MS2 run on trichromium silicide (Fm-3m), biaxially strained by +3% in the (110) plane (remark: doubtful) finished: theoretical E_g = 0.0 eV [lab value: unstrained Cr3Si (A15, Pm-3n): band gap = 0 eV (metallic, no gap)]
DFT (r2SCAN) run on intermetallic Ag2CuSn (P3m1), at p = 8 GPa finished: a-axis length = 2.983 Å, c-axis lattice parameter = 26.23 Å, ρ_calc = 9.811 g/cm^3, average distance from each atom to its closest neighbor = 2.694 Å, smallest first-neighbour distance of tin = 2.692 Å, maximum first-shell Sn–neighbour separation r_max = 3.000 Å
SevenNet-l3i5 (machine-learned potential) run on ZrSi7C8 (R3m) (remark: without LO-TO splitting) finished: top zone-centre optical mode = 870 cm^-1
DFT-PBEsol run on In5P2As3 (Imm2) (remark: doubtful: it includes the strain energy of another functional's geometry) finished: E_f = -0.2 eV/atom
MACE-MPA-0 (machine-learned potential) run on beta-MgPd3 (Pm-3m) finished: average volume per atom = 16 Å3/atom
DFT-PBEsol run on indium gallium antimonide (InGa2Sb3) (Imm2), biaxially strained by +1% in the (001) plane finished: theoretical E_g = 0.0 eV
DFT-PBEsol run on TiSi2O6 (C2) finished: theoretical E_g (direct) = 4.401 eV
DFT-PBEsol run on intermetallic PtCu3Al6 (Pm) finished: density of states within about 0.2 eV of the Fermi energy = 0.266 states/eV per atom
DFT-PBEsol run on BaSrHfTiO6 (F-43m) finished: ρ_calc = 6.962 g/cm^3, average distance from each atom to its closest neighbor = 2.151 Å, a-axis length = 8.052 Å, ⟨d⟩ from the Ti site to its 6 NNs = 1.964 Å
LDA+U run on CdZnSeS (Pmm2), biaxially strained by -3% in the (001) plane finished: energy relative to the unstrained structure = 9.147 meV/atom, ⟨σ_∥⟩ (tension positive) = -2.209 GPa
rev-vdW-DF2 run on WMoSe2Te2 (P3m1), biaxially strained by -1% in the (0001) plane finished: average volume per atom = 23 Å3/atom
PBE+D3(BJ) run on indium gallium selenide (InGa3Se4) (P3m1), -1.2% uniaxial deformation along [11-20] finished: minimum optical phonon frequency ω_min at the Γ point (imaginary modes negative) = 19.62 cm^-1
DFT-PBEsol run on scandium indium aluminum nitride (ScInAl2N4) (P3m1), biaxially strained by -2% in the (10-10) plane finished: ε(0) = 11
DFT (r2SCAN) run on intermetallic LiMg7 (P-6m2), biaxially strained by +1% in the (0001) plane (remark: without LO-TO splitting) finished: top zone-centre optical mode = 301 cm^-1
SevenNet-0 (machine-learned potential) run on LuSc3Ga2Al2O12 (R3), +1.2% uniaxial strain along [0001] (remark: without LO-TO splitting) finished: top zone-centre optical mode = 688 cm^-1
LAK run on CdIn2GeO6 (P-6m2), at p = 15 GPa finished: density of states within about 0.2 eV of the Fermi energy = 0.066 states/eV per atom
PET-MAD-S 1.6 (machine-learned potential) run on tantalum niobium nitride (TaNbN2) (Imm2) finished: average volume per atom = 11 Å3/atom
MACE-MPA-0+D3(BJ) (machine-learned potential) run on SnGe2SiO8 (Cmmm) finished: E_f = -2.1 eV/atom
DFT-PBEsol run on Nb3CN2 (P-3m1), +1.2% biaxial strain in the (0001) plane finished: density of states within about 0.2 eV of the Fermi energy = 0.465 states/eV per atom, energy relative to the unstrained structure = 4.150 meV/atom, ⟨σ_∥⟩ (tension positive) = 5.315 GPa
rev-vdW-DF2 run on nickel phosphorus triselenide (R3) (remark: doubtful: the gap is so narrow that the bands may be inverted) finished: harmonic average of the effective mass of holes over crystal directions = 0.835 m_0
DFT (r2SCAN) run on TiIrBr6 (C2/c) finished: theoretical E_g = 0.3 eV
PBE+D3(BJ) run on BiSbTe2 (P3m1), ε = +2.4% along [1-100], all other strain components zero finished: energy relative to the unstrained structure = 3.362 meV/atom, σ_uniaxial (tensile > 0) = 1.369 GPa
SevenNet-0 (machine-learned potential) run on intermetallic NiCuAl2 (P4/mmm) (remark: doubtful: it relaxed to a cell whose proportions differ from the given one's by over 8%) finished: arithmetic mean of the Voigt and Reuss shear moduli = 26.33 GPa, E_VRH = 73.01 GPa, elastic stiffness c11 = 163.9 GPa, elastic stiffness c12 = 120.3 GPa, elastic stiffness c13 = 96.35 GPa, elastic stiffness c33 = 97.14 GPa
hybrid DFT (HSE06) run on cubic sodium tetraselenoantimonate (I-43m) finished: theoretical E_g (direct) = 1.864 eV
DFT-PBE run on SrCaZr2O6 (P4/mmm) finished: E_f = -3.2 eV/atom
PBE+D3(BJ) run on ScHS2 (Cmc21), +1.5% biaxial strain in the (010) plane finished: a-axis length = 3.775 Å, lattice parameter b = 15.67 Å, c-axis lattice parameter = 5.161 Å, ρ_calc = 2.395 g/cm^3, average distance from each atom to its closest neighbor = 1.966 Å, smallest first-neighbour distance of sulfur = 1.371 Å
DFT (r2SCAN) run on SnGeSb2Te5 (Cm), +2% uniaxial deformation along [001] finished: energy relative to the unstrained structure = 1.223 meV/atom, σ_uniaxial (tensile > 0) = 0.600 GPa
DFT-PBEsol run on intermetallic CuIn3 (P4/mmm), at the lattice parameters of AgIn3 finished: theoretical E_g = 0.0 eV
MACE-MPA-0 (machine-learned potential) run on magnesium zinc cadmium selenide (MgZn4CdSe6) (C2) finished: minimum optical phonon frequency ω_min at the Γ point (imaginary modes negative) = 52.56 cm^-1
DFT-PBE run on CuPt-ordered InGaSb2 (remark: doubtful) finished: arithmetic mean of the Voigt and Reuss shear moduli = 21.05 GPa, E_VRH = 53.60 GPa, Poisson's ratio ν_H in the Hill approximation = 0.273, calculated Vickers hardness (empirical relation) = 3.179 GPa, longitudinal wave speed c_L in a polycrystal = 3.567 km/s, v_t (polycrystal) = 1.994 km/s
DFT-PBEsol run on Cs4ZnCl6 (Im-3m), -3% uniaxial strain along [001] finished: average volume per atom = 40 Å3/atom
DFT (LDA) run on gallium aluminum antimonide (GaAlSb2) (P-4m2), +1% uniaxial deformation along [110] finished: theoretical E_g (direct) = 0.536 eV